Sr3MgAs6O18I2 [R3] by r²SCAN+rVV10 -> shear modulus 34 GPa, Young's modulus 85 GPa
Ir2MnGa [No. 166] by r2SCAN -> shear modulus 105 GPa, Young's modulus 271 GPa
Fe3O3(OH)3·H2O [P21] by r²SCAN+U+rVV10 -> shear modulus 65 GPa, Young's modulus 165 GPa
Ca6HgO8 [No. 225] by r2SCAN -> shear modulus 64 GPa, Young's modulus 158 GPa
Na6P4O10·4H2O [No. 2] by r²SCAN+rVV10 -> shear modulus 22 GPa, Young's modulus 56 GPa
MnF3 [I41/a] by r²SCAN+U -> shear modulus 27 GPa, Young's modulus 69 GPa
MnP-type platinum monogermanide [No. 62] by r2SCAN -> shear modulus 63 GPa, Young's modulus 167 GPa
Sc2Ir5AlB2 [No. 127] by r2SCAN -> shear modulus 140 GPa, Young's modulus 354 GPa
HfCu2 [No. 139], nonmagnetic calculation by r2SCAN -> shear modulus 46.5 GPa, Young's modulus 126 GPa
LaCu3Ta2Tc2O12 [No. 201] by r²SCAN+U -> shear modulus 89 GPa, Young's modulus 233 GPa
modified-fluorite ruthenium dioxide by r2SCAN -> shear modulus 159 GPa, Young's modulus 398 GPa
NiCoO3 [No. 70] by r²SCAN+U -> shear modulus 76 GPa, Young's modulus 192 GPa
Co5Si3 [No. 193] by r2SCAN -> shear modulus 88 GPa, Young's modulus 231 GPa
LuMnAsTe [No. 129] by r²SCAN+rVV10 -> shear modulus 16 GPa, Young's modulus 43 GPa
Co2Ni6Cu2H5 [R-3m] by r2SCAN -> shear modulus 70 GPa, Young's modulus 189 GPa
LiBeAs [No. 129] by r2SCAN -> shear modulus 38 GPa, Young's modulus 92 GPa
LiLaCdTeO6 [R3] by r²SCAN+rVV10 -> shear modulus 50 GPa, Young's modulus 129 GPa
SrSn4 [No. 166] by r2SCAN -> shear modulus 24 GPa, Young's modulus 60 GPa
MoMnRu6 [No. 187] by r2SCAN -> shear modulus 150 GPa, Young's modulus 381 GPa
K4MoO4 [P-421c] by r2SCAN -> shear modulus 19 GPa, Young's modulus 50 GPa
Rb3CaY3Te7 [No. 160] by r²SCAN+rVV10 -> shear modulus 19 GPa, Young's modulus 47 GPa
CaLaCuMnO6 [No. 7] by r²SCAN+rVV10 -> shear modulus 89 GPa, Young's modulus 230 GPa
NiNbO4 [No. 12] by r2SCAN -> shear modulus 49 GPa, Young's modulus 135 GPa
B6Sb [R-3m] by r2SCAN -> shear modulus 146 GPa, Young's modulus 340 GPa
Ti3V2O8 [No. 134] by r²SCAN+U -> shear modulus 85 GPa, Young's modulus 215 GPa
TcMn2C [No. 62] by PBEsol -> shear modulus 96 GPa, Young's modulus 262 GPa
Li6MnO4 [No. 62] by r²SCAN+U -> shear modulus 49 GPa, Young's modulus 125 GPa
V3(BO3)2 [No. 58] by r²SCAN+U -> shear modulus 67 GPa, Young's modulus 175 GPa
β-lead(II) oxide [No. 57] by r²SCAN+rVV10 -> shear modulus 15 GPa, Young's modulus 38 GPa
FeNi2Pt2 [No. 83] by r2SCAN -> shear modulus 85 GPa, Young's modulus 226 GPa
Hg3BeSe4 [No. 121] by r²SCAN+rVV10 -> shear modulus 19 GPa, Young's modulus 51 GPa
BBO [No. 161] by r2SCAN -> shear modulus 12 GPa, Young's modulus 33 GPa [measured: shear modulus 11 GPa (β), Young's modulus 30 GPa (β)]